{"compound": "Sc3Mg12Zr", "space_group": "P4/mmm", "method": "r²SCAN", "ħω_p (intraband, unscreened) [eV]": 3.76, "minimum Drude plasma frequency over polarization directions [eV]": 3.38, "lowest plasmon energy ħω_pl [eV]": 11.79, "−Re(ε)/Im(ε) at a wavelength of 633 nm": 0.25, "solar absorptance α_s (opaque) [%]": 38, "visible light transmission (VLT) through a 10 nm film [%]": 28}
{"compound": "monoclinic Y₄Zn₂In₅", "space_group": "P2/m", "method": "r²SCAN", "ħω_p (intraband, unscreened) [eV]": 3.78, "minimum Drude plasma frequency over polarization directions [eV]": 2.76, "lowest plasmon energy ħω_pl [eV]": 12.71, "solar absorptance α_s (opaque) [%]": 41, "visible light transmission (VLT) through a 10 nm film [%]": 24, "hyperbolic bandwidth [eV]": 0.00}
{"compound": "rhombohedral Sc₄Rh₂PdAg", "space_group": "R3̄m", "method": "r²SCAN", "ħω_p (intraband, unscreened) [eV]": 4.91, "lowest plasmon energy ħω_pl [eV]": 11.97, "−Re(ε)/Im(ε) at a wavelength of 633 nm": 0.47, "solar absorptance α_s (opaque) [%]": 39, "visible light transmission (VLT) through a 10 nm film [%]": 50, "hyperbolic bandwidth [eV]": 0.00}
{"compound": "tetragonal ZrMo₃", "space_group": "P4/mmm", "method": "r²SCAN", "ħω_p (intraband, unscreened) [eV]": 7.39, "minimum Drude plasma frequency over polarization directions [eV]": 6.91, "lowest plasmon energy ħω_pl [eV]": 10.83, "−Re(ε)/Im(ε) at a wavelength of 633 nm": 0.22, "solar absorptance α_s (opaque) [%]": 34, "visible light transmission (VLT) through a 10 nm film [%]": 18}
{"compound": "monoclinic Ag₄SF₃", "space_group": "P2/c", "method": "r²SCAN", "ħω_p (intraband, unscreened) [eV]": 1.62, "minimum Drude plasma frequency over polarization directions [eV]": 1.03, "lowest plasmon energy ħω_pl [eV]": 1.66, "width of the transparency window above the plasmon [eV]": 0.00, "solar absorptance α_s (opaque) [%]": 74, "visible light transmission (VLT) through a 10 nm film [%]": 73}
{"compound": "Pd6PtBi", "space_group": "P4/mmm", "method": "r²SCAN", "ħω_p (intraband, unscreened) [eV]": 3.94, "−Re(ε)/Im(ε) at a wavelength of 633 nm": 0.39, "solar absorptance α_s (opaque) [%]": 33, "visible light transmission (VLT) through a 10 nm film [%]": 22, "hyperbolic bandwidth [eV]": 0.00, "mean ε2 over 800–2500 nm (interband only, no Drude term)": 61}
{"compound": "tetragonal Zr₂MnIr", "space_group": "P4/mmm", "method": "r²SCAN", "ħω_p (intraband, unscreened) [eV]": 3.37, "minimum Drude plasma frequency over polarization directions [eV]": 1.21, "lowest plasmon energy ħω_pl [eV]": 14.52, "−Re(ε)/Im(ε) at a wavelength of 633 nm": 0.24, "solar absorptance α_s (opaque) [%]": 42, "visible light transmission (VLT) through a 10 nm film [%]": 25}
{"compound": "rhombohedral Mg₁₂Ga₆Al", "space_group": "R3̄", "method": "r²SCAN", "ħω_p (intraband, unscreened) [eV]": 5.37, "lowest plasmon energy ħω_pl [eV]": 12.62, "−Re(ε)/Im(ε) at a wavelength of 633 nm": 1.6, "solar absorptance α_s (opaque) [%]": 15, "visible light transmission (VLT) through a 10 nm film [%]": 14, "hyperbolic bandwidth [eV]": 0.00}